DFT results

crystal	symmetry	method	result
B2 HoZn	-	PBEsol	thermal pressure coefficient at 300 K (PBEsol) 2.37 MPa/K; magnitude of (∂P/∂T)_V at 300 K from PBEsol 2.37 MPa/K
TaRe	Pm-3m	PBEsol	thermal pressure coefficient at 300 K (PBEsol) 4.19 MPa/K; absolute value of the average CLTE at 300 K, calculated with PBEsol 4.7 10⁻⁶/K
NdRe6Si2	I4/mmm	PBEsol	thermal pressure coefficient at 300 K (PBEsol) 3.43 MPa/K; absolute value of the average CLTE at 300 K, calculated with PBEsol 5.0 10⁻⁶/K